DFT results

Compound, Symmetry, Theory, ΔE(VB1–VB2) [eV]
TiSn(PO₄)₂, "P2₁/m, No. 11", r2SCAN+rVV10, 0.00
Zr₂(PO₄)₂(SeO₄), "Cc, No. 9", r2SCAN, 0.07
Na₂MgZrTe₄, "P2/m, No. 10", r2SCAN+rVV10, 0.00
RbAuZrS3, P21/m, r2SCAN+rVV10, 0.87